Calculated properties

At the r²SCAN level, CuCd3InS5 (space group P1) shows a lattice thermal conductivity along the most conductive direction at 300 K (BTE, r2SCAN) of 6.73 W/(m K).
At the Boltzmann equation in PET-OMat, on a structure that the potential relaxed and DFT didn't level, V3MoO6 (space group R3) (temperature: 300) shows a MLIP-predicted mean relative line width of the phonon modes at 300 K from the Peierls-Boltzmann equation of 1.27 %, a coherence fraction κC/κL at 300 K (MLIP, BTE) of 2.90 %, a 4-phonon scattering normalised by total scattering for heat-transporting modes at 300 K (phonon Boltzmann equation, MLFF) of 2.9 % and a mean free path above which phonons carry half of the heat at 300 K (Boltzmann transport, machine-learned potential) of 35.1 nm.
According to r2SCAN+rVV10, 1T-HfS2 (space group P-3m1) has a formation energy per atom of -1.8 eV per atom.
According to r²SCAN, Ta2GaC MAX phase (space group P63/mmc) has a percentage of the positive CTE contribution offset by negative-Grüneisen modes at 300 K (r2SCAN) of 0.00 % and a mean linear thermal expansion coefficient at 300 K within the full quasi-harmonic approximation (r2SCAN) of 7.1 10⁻⁶/K.
According to r²SCAN, MnRhSi (space group Pnma) (remark: the magnetic order is undecided) has a maximum local magnetic moment of 3.77 μ_B, a saturation magnetisation μ_0M_s of 1.07 T, an absolute value of the spin polarization at EF of 7 % and an energy of the lowest non-ferromagnetic order relative to the ferromagnetic state of 4 meV per magnetic atom.
According to r²SCAN, MoRh5 (space group P-62m) has a cell volume per atom of 14 Å³/atom.
According to r2SCAN+U, SrCu3Ge4O12 (space group Im-3) has a cell volume per atom of 10 Å³/atom.
At the PBEsol level, La4In2O (space group I4/mmm) shows a magnetic moment of 0.0 Bohr magnetons per atom.
At the r²SCAN level, Sr2Ca2Sb2O (space group I4/mmm) shows an electronic part of the relative permittivity at the r²SCAN level of 7.37.
According to r²SCAN, Sc3GaN (space group Pm-3m) has a cell volume per atom of 17 Å³/atom.
According to r²SCAN, cristobalite-type BAsO4 (space group I-4) has a shear modulus μ of 47 GPa and a modulus of elasticity of 110 GPa.
At the r²SCAN level, Hf6RuBi2 (space group P-62m) shows a formation energy per atom of -0.3 eV per atom.
At the Boltzmann equation in r2SCAN+D4 level, Sb2Se2S (space group R-3m) shows a mean relative phonon linewidth at 300 K (BTE, r2SCAN) of 29.77 %.
At the r2SCAN+rVV10 level, Li2Sr3Bi3 (space group Cmcm) shows a D_calc of 6.06 g/cm³, an E_hull (compound itself excluded from the hull) of 96 meV/atom, a cohesive energy (E_coh) of 3.01 eV per atom and a density of states at the Fermi level of 0.28 per eV per atom.
At the Meep, on r2SCAN with the gap of HSE06 level, Ba6Ni5O15 (space group R32) shows a wire-grid polarisation extinction ratio for 365 nm light of 1.7 dB and a 365 nm transmittance as a wire-grid polarizer of 93 %.
At the r²SCAN level, TmRu (space group Pm-3m) shows a cell volume per atom of 18 Å³/atom.